{"compound": "monoclinic HfO2 (-111) surface after fluorination (18.3 × 10¹⁴ F atoms/cm²)", "system": "C atom (in CH3Al; bonded to 3 H and Al) of reacted AlMe3 (split into CH3Al (on F) and C2H6 (with no bond to the surface)), adsorption density 0.76 nm⁻²", "method": "PBEsol ΔSCF on r2SCAN+rVV10 geometries", "remark": "its lab check passed, but had no case like this; the surface is metastable, as it has a lower form; other products may be lower", "C 1s XPS peak position on a binding-energy scale zeroed at the adsorbate-free surface's vacuum level and calibrated with one measured line [eV]": 290.89}
{"compound": "Ru(0001)-p(2×2)-O (θ = 1/4, hcp sites)", "system": "C atom (in C2H6N; bonded to 3 H and N; C-N 1.47 Å) of the adsorbed product of the step SiMe3(NMe2) → SiMe3* + NMe2*, adsorption density 0.99 nm⁻²", "method": "PBEsol ΔSCF on r2SCAN+rVV10 geometries", "remark": "its lab check passed, but had no case like this; the product may have lower forms", "binding energy Eb of the carbon 1s level with respect to the Fermi energy after calibration to one experimental line [eV]": 285.11}
{"compound": "OH-terminated α-cristobalite SiO2(101) bearing 4.9 single Si–OH groups per square nanometer", "system": "C atom (in C12H30HfN3; bonded to 2 H, N and C; one of 6 alike) of the adsorbed product of the step O-H* + Hf(NEt2)4 → O-Hf(NEt2)3* + HNEt2, adsorption density 0.61 nm⁻²", "method": "HSE06 ΔSCF on r2SCAN+rVV10 geometries", "remark": "its lab check passed, but had no case like this; the product may have lower forms", "C 1s XPS peak position on a binding-energy scale zeroed at the adsorbate-free surface's vacuum level and calibrated with one measured line [eV]": 290.57}
{"compound": "clean RuAl(110) slab", "system": "C atom (bonded to 2 C and O, and to Ru of the surface; one of 2 alike) of intact adsorbed acetylacetone (enol), adsorption density 1.00 nm⁻²", "method": "RPBE ΔSCF on r2SCAN+rVV10 geometries", "remark": "its lab check passed, but had no case like this", "binding energy Eb of the carbon 1s level with respect to the Fermi energy after calibration to one experimental line [eV]": 285.86}
{"compound": "clean TiN(100) slab", "system": "C atom (in C3H9Si; bonded to 3 H and Si, and to Ti of the surface) of reacted SiMe3Cl (split into C3H9Si (on N and Ti) and Cl (on Ti)), adsorption density 0.86 nm⁻²", "method": "r2SCAN ΔSCF on r2SCAN+rVV10 geometries", "remark": "its lab check passed, but had no case like this; other products may be lower", "binding energy Eb of the carbon 1s level with respect to the Fermi energy after calibration to one experimental line [eV]": 285.13}
{"compound": "Mo(110), with half a layer of O in threefold hollows (2×1)", "system": "C atom (bonded to 3 H and C; C-C 1.52 Å; one of 2 alike) of intact adsorbed GaEt3, coverage 0.89 per nm²", "method": "PBEsol ΔSCF on r2SCAN+rVV10 geometries", "remark": "its lab check passed, but had no case like this; at best metastable, as a reacted form is lower", "binding energy Eb of the carbon 1s level with respect to the Fermi energy after calibration to one experimental line [eV]": 283.75}
{"compound": "InGaZnO4 (amorphous, bare surface)", "system": "C atom (in C6H16NSi; bonded to H, 2 C and N; one of 2 alike) of reacted SiH3(NiPr2) (split into C6H16NSi (on Ga and O) and H (on Zn)), adsorption density 0.86 nm⁻²", "method": "HSE06 ΔSCF on r2SCAN+rVV10 geometries", "remark": "its lab check passed, but had no case like this; one small patch, and a learned potential made the glass; other products may be lower", "C 1s XPS peak position on a binding-energy scale zeroed at the adsorbate-free surface's vacuum level and calibrated with one measured line [eV]": 292.18}
{"compound": "gaseous pentamethylcyclopentadiene (C5Me5H)", "system": "C atom (bonded to 3 H and C; C-C 1.53 Å), isolated molecule", "method": "HSE06 ΔSCF on r2SCAN+rVV10 geometries", "C 1s XPS binding energy on the vacuum scale with single-line experimental calibration [eV]": 290.27, "C 1s CLS relative to C coordinated to 4 H in an isolated CH4 molecule [eV]": -0.57}